PtHf3S4Te4 in P2/m, Va_{Te}^0 (site 2 of 2), 24 atoms per supercell by HSE12 (remark: doubtful: the average over energy may be far from the value at the Fermi level itself, and can even change the other way) -> density of states within about 0.4 eV of the Fermi energy 0.194 states/eV per atom
Mg2CdZnTe4 in Amm2, Cu substituting for Cd, 1 in 4 by WC -> calculated max. energy gap near EF 1.128 eV, calculated energy of the lowest unoccupied state relative to the highest occupied state 0.000 eV
GaFe5Ti4(110) in P4/mmm, thickness t = 4.1 Å by r2SCAN+rVV10 (remark: doubtful: it includes the strain energy of another functional's geometry) -> γ_surf 2.16 J/m2
Ag2Ba8AsP in C2/m by PET-MAD-S 1.6 (machine-learned potential) -> compression modulus 16 GPa
CmSe2 in P4/nmm, Br_{Se} (8-fold site), 1/16 substitution by DFT (PBEsol) (remark: doubtful) -> density of states within about 0.4 eV of the Fermi energy 0.336 states/eV per atom, degree of spin polarisation around EF -53.67 %, total spin magnetic moment of the cell 55.39 μB
Al2TaTi in P4/mmm, Zn_{Al}, 1/16 substitution by DFT (PBEsol) -> ΔE_sub 0.46 eV
Au4HfSc(110) in P4/mmm, thickness t = 9.9 Å by HSE06 hybrid DFT -> calculated Eg 0.00 eV
In3Pt2Y2 in C2/m by PET-OMAD-S (machine-learned potential) -> E_form -0.82 eV per atom
Pb2LiCl5 in P1 by DFT (PBEsol) -> lattice parameter a 5.637 Å, b-axis lattice constant 6.676 Å, c 7.321 Å, crystal density 4.325 g cm⁻³, average nearest-neighbor distance 2.585 Å, average nearest-neighbor distance around Pb (CN = 6) 2.871 Å
Ti6Ge2Si in P31m, Va_{Si}^0, 54-site supercell, all Δμ = 0 relative to the elemental phases by r2SCAN+SOC (remark: doubtful: it includes the strain energy of another functional's geometry) -> energy of formation 3.04 eV
Pt2La5(001) in C2/c, thickness t = 7.2 Å by r2SCAN meta-GGA -> density of states within about 0.2 eV of the Fermi energy 1.118 states/eV per atom
AuPtCa2(110) in P4/mmm, thickness t = 9.9 Å by optB88-vdW (remark: doubtful: it includes the strain energy of another functional's geometry) -> γ_surf 0.89 J/m2